First-principles data

Ni6Ge2Si [P-62m]; MACE-MPA-0 (machine-learned potential); lowest zone-centre optic mode frequency (negative when imaginary) 100.2 1/cm
Ca4S3Se [Pm-3m]; WC; computed band gap E_g 2.17 eV
MoAlB4 [P6/mmm]; rev-vdW-DF2 (remark: doubtful: it includes the strain energy of another functional's geometry); ΔE_f -0.17 eV/atom
KCd2GaSe4 [I-4]; DD-r2SCANH; computed band gap E_g 1.99 eV
Sr3TaVO8 [R3m]; SevenNet-0 (machine-learned potential) (remark: without LO-TO splitting); highest optical phonon frequency at Γ 886 1/cm
Rb2TlI3 [Immm], +1.5% biaxial strain in the (001) plane; HSE06 hybrid DFT; length of lattice vector a 5.263 Å; b 7.437 Å; length of lattice vector c 15.37 Å; density 4.174 g/cm³; mean distance to the closest neighbouring atom 3.640 Å; minimum distance from Tl to its nearest neighbors 3.601 Å
cubic CaGeO3 perovskite; HSE06 hybrid DFT; computed E_g (direct) 3.850 eV
Ca2Mg3Au [R-3m]; SevenNet-l3i5 (machine-learned potential); modulus of rigidity (Hill average) 13.31 GPa; Hill Young's modulus E_H 35.63 GPa; second-order elastic constant C11 54.16 GPa; second-order elastic constant C12 30.28 GPa; second-order elastic constant C13 25.36 GPa; second-order elastic constant C33 60.47 GPa